Simulation summary

ordered Hf0.5Zr0.5O2 (Pc), O monovacancy complexed with a La-for-Zr substitution, atomically ordered alloy, global-minimum geometry for each charge state q
functional: HSE
remark: not checked against measurements
(+1/0) charge transition level above the VBM: 3.94 eV
dε(+1/0)/dP, referenced to the VBM: 0 meV/GPa
pressure coefficient of the energy separation from the (+1/0) level up to the CBM: 11 meV/GPa

YAG (YAG), Au-for-Y substitution
functional: DD-RSH-CAM
remark: spin-orbit coupling matters here, and is left out; less sure for a partly filled d or f shell; the host's gap may be too wide
(+1/0) charge transition level above the VBM: 2.04 eV
(+1/0) charge transition level below the CBM: 6.04 eV
(0/−1) charge transition level above the VBM: 3.36 eV
(0/−1) charge transition level below the CBM: 4.72 eV
(−1/−2) charge transition level above the VBM: 4.58 eV
(−1/−2) charge transition level below the CBM: 3.50 eV

B-Nb2O5 (C2/c), Pb on Nb's site
functional: G0W0 from r²SCAN + r²SCAN relaxation energies
remark: spin-orbit coupling matters here, and is left out; the host's gap is unsure; not converged with the cell's size; not checked against measurements
(−1/−3) charge transition level above the VBM: 3.09 eV

Si2CN4 (silicon carbodiimide nitride) (Aea2), W-for-Si substitution
functional: HSE
remark: spin-orbit coupling matters here, and is left out; less sure for a partly filled d or f shell; the carriers may be the host's own; a charge may not be stable; the host's gap may be too narrow
(0/−1) charge transition level above the VBM: 4.36 eV
(0/−1) charge transition level below the CBM: 1.42 eV
(−1/−2) charge transition level above the VBM: 4.74 eV
(−1/−2) charge transition level below the CBM: 1.04 eV
(−2/−3) charge transition level above the VBM: 5.11 eV
(−2/−3) charge transition level below the CBM: 0.68 eV

ordered AlSb0.75As0.25 (P-43m), Mg-for-Al substitution, chemically ordered alloy
functional: DD-RSH-CAM
remark: spin-orbit coupling matters here, and is left out; may be too deep; this method missed its lab check
(0/−1) charge transition level above the VBM: 0.30 eV
(0/−1) charge transition level below the CBM: 1.17 eV

cubic boron nitride, N-on-B antisite, net spin moment: 1 μB for charge +1, 0 μB for charge 0
functional: HSE
(+1/0) charge transition level above the VBM: 2.80 eV
(+1/0) charge transition level below the CBM: 2.99 eV

monoclinic hafnium oxide, Sc-for-Hf substitution complexed with a C-for-O substitution, energetically preferred configuration in each charge state
functional: HSE
remark: the spin is unsure; its two charges lie on unlike sites or axes; not checked against measurements
(+2/+1) charge transition level above the VBM: 3.08 eV
dε(+2/+1)/dP, referenced to the VBM: 13 meV/GPa
pressure coefficient of the energy separation from the (+2/+1) level up to the CBM: -13 meV/GPa

ordered In0.25Al0.75As (P-43m), Ta interstitial defect, chemically ordered alloy
functional: r²SCAN with HSE06 band edges
remark: a lower state may be missing; spin-orbit coupling matters here, and is left out; less sure for a partly filled d or f shell
(+2/+1) charge transition level above the VBM: 1.10 eV
(+2/+1) charge transition level below the CBM: 1.05 eV
(+1/0) charge transition level above the VBM: 1.55 eV
(+1/0) charge transition level below the CBM: 0.60 eV
(0/−1) charge transition level above the VBM: 2.03 eV
(0/−1) charge transition level below the CBM: 0.12 eV

yttrium aluminum nitride YAl3N4 (Cm), vanadium-for-Al substitution, atomically ordered alloy, substitution at the 2a Wyckoff site, 4 neighbouring N atoms, average site–N distance 1.95 Å
functional: HSE
remark: less sure for a partly filled d or f shell; the host's gap may be too narrow; this method missed its lab check
(+2/+1) charge transition level above the VBM: 1.27 eV
(+2/+1) charge transition level below the CBM: 2.46 eV
(+1/0) charge transition level above the VBM: 1.90 eV
(+1/0) charge transition level below the CBM: 1.83 eV
(0/−1) charge transition level above the VBM: 3.53 eV
(0/−1) charge transition level below the CBM: 0.20 eV

substitutional titanium on the tungsten sublattice of an unsupported 2H-WSe2 monolayer at 2% tensile biaxial strain
functional: r²SCAN+rVV10+SOC
remark: such values missed their lab check
(0/−1) charge transition level above the VBM: 0.48 eV
(0/−1) charge transition level below the CBM: 0.68 eV
Fermi-level position of the 0/-1 charge-state transition, with the vacuum level as zero: -4.69 eV
(−1/−2) charge transition level above the VBM: 1.30 eV
(−1/−2) charge transition level below the CBM: -0.13 eV
Fermi-level position of the -1/-2 charge-state transition, with the vacuum level as zero: -3.87 eV

tetragonal strontium titanate, Ir-for-Ti substitution, net spin moment: 3 μB for charge +2, 2 μB for charge +1
functional: HISS
remark: depends on the cell's size; may include a distortion of the host itself; this method missed its lab check
(+2/+1) charge transition level above the VBM: 1.50 eV
(+2/+1) charge transition level below the CBM: 2.56 eV

rutile SnO2 (P42/mnm), Cd on Sn's site, net spin 2 μB at charge 0 and 1 μB at charge -1
functional: HISS
remark: this method missed its lab check
(0/−1) charge transition level above the VBM: 1.61 eV
(0/−1) charge transition level below the CBM: 2.44 eV

monoclinic gallium oxide, S-for-O substitution complexed with a Be-for-Ga substitution, energetically preferred configuration in each charge state
functional: r²SCAN
remark: its two charges lie on unlike sites or axes; not checked against measurements
(+3/+1) charge transition level above the VBM: 0.82 eV
dε(+3/+1)/dP, referenced to the VBM: -24 meV/GPa
pressure coefficient of the energy separation from the (+3/+1) level up to the CBM: 69 meV/GPa

ordered GeSe0.75S0.25 (P-1), W-for-Ge substitution, ordered alloy, Wyckoff 2i, site coordination 1 S + 2 Se, d_avg = 2.53 Å
functional: DD-RSH-CAM
remark: spin-orbit coupling matters here, and is left out; less sure for a partly filled d or f shell; a charge may not be stable
(−1/−2) charge transition level above the VBM: 1.27 eV
(−1/−2) charge transition level below the CBM: 0.14 eV

anatase TiO2 (I41/amd), Pd on Ti's site
functional: DD-RSH-CAM
remark: less sure for a partly filled d or f shell; a charge may not be stable
(−2/−3) charge transition level above the VBM: 3.88 eV
(−2/−3) charge transition level below the CBM: 0.78 eV

cubic yttrium oxide (Ia-3), Sn-for-Y substitution, on Y bonded to 6 O at 2.28 Å on average, magnetization 1 μB per cell at charge 0 and 0 μB per cell at charge -1
functional: HSE
remark: one charge is never the lowest (negative U)
(0/−1) charge transition level above the VBM: 3.52 eV
(0/−1) charge transition level below the CBM: 2.14 eV

zircon-type ZrSiO4, P-for-Si substitution, overall spin moment 1 μB when the defect charge is -2, 0 μB when it is -3, metastable arrangement when it is -2
functional: HSE
remark: it has rearranged away from the named sites; one charge is never the lowest (negative U)
(−2/−3) charge transition level above the VBM: 4.96 eV
(−2/−3) charge transition level below the CBM: 1.50 eV

ordered Mg0.125Zn0.875Se (F-43m), Mo-for-Mg substitution, chemically ordered alloy
functional: DD-RSH-CAM
remark: less sure for a partly filled d or f shell
(+2/+1) charge transition level above the VBM: 1.12 eV
(+2/+1) charge transition level below the CBM: 2.08 eV

ordered In0.5Al0.5P (P-4m2), Ta-for-In substitution
functional: DD-RSH-CAM
remark: spin-orbit coupling matters here, and is left out; less sure for a partly filled d or f shell; a charge may not be stable
(0/−1) charge transition level above the VBM: 2.32 eV
(0/−1) charge transition level below the CBM: 0.06 eV

orthorhombic yttrium fluoride, H-for-F substitution, Wyckoff site 8d, coordinated by 3 Y and 8 F at an average distance of 2.55 Å
functional: r²SCAN with HSE06 band edges
remark: the host's gap may be too narrow
(+2/0) charge transition level above the VBM: 4.76 eV
(+2/0) charge transition level below the CBM: 5.50 eV

ordered Ga0.25Al0.75P (P-43m), Cr interstitial defect, chemically ordered alloy
functional: HSE
remark: a lower state may be missing; a less sure level; may be too deep; less sure for a partly filled d or f shell; this method missed its lab check
(+1/0) charge transition level above the VBM: 2.24 eV
(+1/0) charge transition level below the CBM: 0.07 eV

diamond cubic silicon, Fe interstitial defect complexed with a substitutional In impurity, net spin moment: 4 μB for charge +1, 3 μB for charge 0
functional: HSE
(+1/0) charge transition level above the VBM: 0.17 eV
(+1/0) charge transition level below the CBM: 0.97 eV

As2Se3 (arsenic triselenide) (C2/m), Co interstitial defect
functional: HSE
remark: a lower state may be missing; less sure for a partly filled d or f shell; this method missed its lab check
(+2/+1) charge transition level above the VBM: 0.43 eV
(+2/+1) charge transition level below the CBM: 0.59 eV

β-silicon nitride (P6_3/m), P-for-Si substitution complexed with a Ge-for-Si substitution, overall spin moment 1 μB when the defect charge is 0, 0 μB when it is -1, metastable arrangement when it is -1
functional: HISS
remark: one charge is never the lowest (negative U); this method missed its lab check
(0/−1) charge transition level above the VBM: 4.98 eV
(0/−1) charge transition level below the CBM: 1.65 eV